Simulation summary

gas-phase electron-impact dissociative ionization Zn(GeH₃)Cl + e⁻ → GeH₃⁺ + ZnCl + 2e⁻ by B2GP-PLYP-D3(BJ)//ωB97X-D3(BJ) (remark: not checked against measurements) => 0 K thermochemical threshold energy 10.88 eV
OH-terminated α-cristobalite SiO₂(101) bearing 4.9 single Si–OH groups per square nanometer, C atom (in C5H13OSi; bonded to 3 H and C; one of 2 alike) of the adsorbed product of the step O-SiMe2(NMe2)* + iPrOH → O-SiMe2(OiPr)* + HNMe2 (earlier: SiMe2(NMe2)2 binds at O-H and loses NMe2 as HNMe2), adsorbed at a surface density of 0.61 × 10¹⁴ per cm² by PBEsol ΔSCF on r²SCAN+rVV10 geometries (remark: not checked against measurements; the product may have lower forms) => core-level C 1s binding-energy shift (relative to C bonded to 3 H and C in gaseous iPrOH) -0.10 eV
gas-phase reaction GaH2(nPr) → GaH3 + propene by PBE0-D3(BJ) (remark: the same calculation in ωB97M-V missed its lab check) => ΔH^‡(298 K), single step 117.6 kJ/mol, one-step entropy change on activation at 298 K and 1 bar -18 J/(mol K)
aniline adsorbed on amorphous HfO2 with 6.7 F per nm², coverage 0.84 per nm², intact by HSE06-D3//r²SCAN+rVV10 (remark: not checked against measurements; one small patch, and a learned potential made the glass; the surface is metastable, as it has a lower form) => energy of adsorption, negative when adsorption is favorable -1.67 eV
NiAl (#221), vacancy-mediated migration of Sn, occupying the Al lattice site, associated with a missing Al atom by PBEsol on r²SCAN geometries (remark: the same calculation in r2SCAN missed its lab check; an upper bound) => activation energy for diffusion with a frozen-in vacancy concentration 1.71 eV
amorphous phase of In-Ga-Zn-O with 2:2:1 cation stoichiometry, O atom (bonded to 3 In and 1 Zn; 3.95 Å from the defect) at interstitial H (charge -1; as a hydroxyl; nearest metals Ga at 2.4 Å, In at 2.4 Å, Zn at 2.5 Å, Zn at 2.7 Å and In at 3.1 Å) by HSE06 on r²SCAN geometries (remark: such values missed their lab check; a learned potential made the glass; metals trap two of the electrons, and in HSE06 such forms are almost never as stable as charge +1; includes a lasting rearrangement of the glass) => ¹⁷O QCC (C_Q) -1.47 MHz
Ge(111):H, reaction Ge2H6(g) + H* → GeH3* + GeH4(g) (exchange with a surface group; the molecule's Ge atom gives one of its own H atoms to the leaving group, and takes the surface's) at a surface Ge atom, surface cell area 1.25 nm² by rev-vdW-DF2//r²SCAN+rVV10 (remark: not checked against measurements) => adsorption energy before reaction (negative if bound) -0.21 eV, reaction energy after desorption of the gaseous product, relative to the separated reactants -0.30 eV, reaction energy ΔE, separated reactants → adsorbed products (before desorption) -0.43 eV, E_des of the gaseous product 0.12 eV
zinc-blende GaAs (F-43m), interstitial H, charge +1 by r²SCAN (remark: such values missed their lab check, which had only other elements; one k-point can split like atoms by about 0.3 eV) => initial-state ΔBE(Ga 2p) vs. defect-free crystal (single atom at r = 1.9 Å from defect center) 0.70 eV, initial-state Ga 2p core-level shift (CLS) in binding energy vs. pristine bulk, mean over 3 atoms 3.2 Å from the defect centre 0.26 eV, initial-state Ga 2p core-level shift (CLS) in binding energy vs. pristine bulk, mean over 4 atoms 4.2 Å from the defect centre 0.27 eV
individual Mo atom on the (111) surface of Rh by r²SCAN+rVV10 (remark: this method missed its lab check on barriers; the slab's magnetism may be an artefact) => ΔE_hop, easy direction 0.437 eV
InGaZnO₄ (#10), Li-Sn pair (LiZn–SnIn), ordered cation arrangement, most stable geometry at each charge q by HSE (remark: the pair may not be bound; not checked against measurements) => double donor level (2+/1+) above Ev 0.16 eV, dε(+2/+1)/dP, referenced to the VBM -29 meV/GPa, pressure coefficient of EC − ε(+2/+1) 52 meV/GPa
reaction NiCp2(g) + Si2H6(g) → NiSi2(s) + 2 CpH(g) + 2 H2(g) by optB88-vdW//rev-vdW-DF2 (remark: this method missed its lab check, putting depositions too far uphill) => ΔE_elec of reaction -2.17 eV, Gibbs reaction energy at 200 °C, all gases at 1 bar each -3.14 eV, Gibbs reaction energy at 300 °C, all gases at 1 bar each -3.35 eV, Gibbs reaction energy at 400 °C, all gases at 1 bar each -3.56 eV
Cu(111)/Si-terminated 3C-SiC(111) coincidence interface containing Cl, one solute atom per 0.72 nm², with SiC strained -1.4% and -1.4% to fit a 13:9 surface-cell match at 13.9° rotation by r²SCAN (remark: not checked against measurements; an idealized interface, with no sites tried inside the SiC) => ΔE_seg for the most stable segregation site, bulk Cu substitutional reference (negative = attractive) -1.56 eV
amorphous Si₃N₄ surface with 4.3 NH₂ nm⁻² and 4.3 NH nm⁻², reaction N-H* + Mo(NMe2)4 → N-Mo(NMe2)3* + HNMe2 (Mo(NMe2)4 = tetrakis(dimethylamido)molybdenum) at a full inhibitor layer of acetic acid (bound by AcOH + NH2* → C2H3O2* + NH3; 4.3 per nm²), in-plane cell area 1.16 nm², pressure of the gas 10 Pa by transition-state theory on optB88-vdW//r²SCAN+rVV10 (remark: not checked against measurements; its edge-sharing tetrahedra may be unusually reactive; one patch of a glass that a learned potential made; the slab has a lower form; with estimated vibrations) => Arrhenius activation energy referenced to the adsorbed state at 250 °C 1.89 eV, log10(k/s⁻¹) from the adsorbed state at 250 °C -6.2, log10 of the reactive uptake coefficient at 250 °C -16.9
gas-phase electron-impact dissociative ionization Ta(OH) + e⁻ → Ta⁺ + OH + 2e⁻ by r²SCAN-D4//ωB97X-D3(BJ) (remark: not checked against measurements; an atom's spin-orbit lowering may be too small) => 0 K thermochemical threshold energy 12.01 eV
fluorinated α-Al2O3(0001), with 10.2 F per nm², reaction Al* + 3 F* + 3 Ga(NMe2)3(g) → Al vacancy + Al(NMe2)3(g) + 3 GaF(NMe2)2(g) at a top Al atom (originally bonded to 3 F and 3 O), in a rebuilt form of the surface, 1.37 nm² cell by r²SCAN+rVV10 (remark: this method missed its lab check on which materials etch; the starting site has a lower form; the surface has many rebuilt forms, and lower ones may exist) => ΔE_overall per atom removed 5.70 eV
lone yttrium atom on a free-standing one-layer 1H-MoSe₂ membrane with one vacant Se column (two Se atoms missing), adsorbed state, 79-atom supercell of the sheet by r²SCAN+rVV10 => highest occupied eigenvalue aligned to the electrostatic vacuum potential on the atom's side -4.60 eV, lowest unoccupied level relative to vacuum on the atom side -3.98 eV
Al3Sc (Pm-3m), dissolved Ir, rich limits set by the pure elements or spontaneous vacancies, ignoring other compounds by RPBE on r²SCAN geometries (remark: the same calculation in r2SCAN missed its lab check) => Al-rich equilibrium activation enthalpy of diffusion via V_Al, with its most stable site as the zero of energy 3.11 eV, equilibrium activation energy for diffusion by the Al vacancy mechanism, relative to its most stable site (Sc-rich limit) 2.53 eV
gas-phase reaction Pd(Me-amd)2 + H2O → Pd(OH)(Me-amd) + HMe-amd, Me-amd: N,N'-dimethylacetamidinato by ωB97M(2)//PBE0-D3(BJ) (remark: not checked against measurements) => 298 K reaction enthalpy 143.2 kJ/mol
B substituting for Si at the Σ3 (112)[1-10] symmetric tilt grain boundary in fluorite CoSi2, one solute atom per 1.04 nm² by RPBE (remark: not checked against measurements) => lowest segregation energy, referenced to a substitutional site in bulk CoSi₂ (negative values favour segregation) -0.73 eV
amorphous phase of In-Ga-Zn-O with 5:1:6 cation stoichiometry, O atom (bonded to 1 In, 1 Ga and 1 Zn; 3.62 Å from the defect) at interstitial H (charge -1; as a hydroxyl; nearest metals Zn at 2.3 Å, In at 2.6 Å, In at 2.8 Å, Zn at 2.9 Å and In at 2.9 Å) by HSE06 on r²SCAN geometries (remark: such values missed their lab check; a learned potential made the glass; it may ionize in a larger cell; metals trap two of the electrons, and in HSE06 such forms are almost never as stable as charge +1) => ¹⁷O QCC (C_Q) 5.11 MHz
AlCl₃ adsorbed on bare wurtzite-phase ZnO(101̄0), molecular adsorption, coverage 0.75 nm⁻² by rev-vdW-DF2//r²SCAN+rVV10 (remark: not checked against measurements; counts from the monomer, though the vapour can be largely dimers) => energy of adsorption, negative when adsorption is favorable -3.31 eV
gas-phase DI channel e⁻ + GeF₃I → 2e⁻ + GeF₃⁺ + I by ωB97M-V//ωB97X-D3(BJ) (remark: not checked against measurements) => 0 K thermochemical threshold energy 12.74 eV
pristine Mo(110), reaction Mo(CO)6 → Mo(CO)5* + CO* at a full inhibitor layer of butylamine (bound by BuNH2 → C4H10N* + ½ H2; 5.9 per nm²), 1.54 nm² surface unit cell by r²SCAN+rVV10 (remark: not checked against measurements; the inhibitors move aside, over an unknown barrier; the top may be a constrained point on the way into the layer) => ΔETS (vs. separated reactants) 2.68 eV, shift of the transition-state energy by the inhibitor, inhibited less uninhibited surface, each at its best site 7.99 eV
L10 PtZn, single-crystalline, specularity parameter p = 0, average over crystal orientations by RPBE + a Boltzmann size-effect model (remark: not checked against measurements; its bulk resistivity comes from a calculation that missed its lab check) => 295 K resistivity of a 5 nm-thick film 13.4 μΩ·cm, 295 K resistivity of a 10 nm-thick film 8.98 μΩ·cm, 295 K resistivity of a 20 nm-thick film 6.47 μΩ·cm, 295 K resistivity of a 50 nm-thick film 4.79 μΩ·cm